PBEsol ΔSCF on r2SCAN+rVV10 geometries predicts that an F atom (bonded to Si, and to Hf of the surface; F-Si 1.80 Å, F-surface Hf 2.19 Å) of intact adsorbed SiF4 on bare m-HfO$_2$($\bar{1}$11) surface (surface concentration Γ = 0.76 nm⁻²) (remark: its lab check passed, but had no case like this; at best metastable, as a reacted form is lower) has a F 1s core-level binding energy (CLBE, from the surface's pre-adsorption vacuum level, aligned to one measured peak) of 690.80 eV.
PBEsol ΔSCF on r2SCAN+rVV10 geometries gives an F atom (bonded to 2 In of the surface; F-surface In 2.20 to 2.24 Å; one of 2 alike) of reacted NF3 (split into NO (with O from the slab, on O) and 3 × F (on In)) on bare bixbyite In2O3(111) (coverage 0.56 per nm²) (remark: its lab check passed, but had no case like this; other products may be lower) a F 1s core-level binding energy (CLBE, from the surface's pre-adsorption vacuum level, aligned to one measured peak) of 688.90 eV.
r2SCAN ΔSCF on r2SCAN+rVV10 geometries gives an F atom (bonded to C, and to Al of the surface) of intact adsorbed octafluorocyclobutane on bare AlN (10$\bar{1}$0) substrate (surface concentration Γ = 1.08 nm⁻²) (remark: its lab check passed, but had no case like this; less sure, as electrons probably drifted into a level that the hole pulls down) a F 1s core-level binding energy (CLBE, from the surface's pre-adsorption vacuum level, aligned to one measured peak) of 694.40 eV.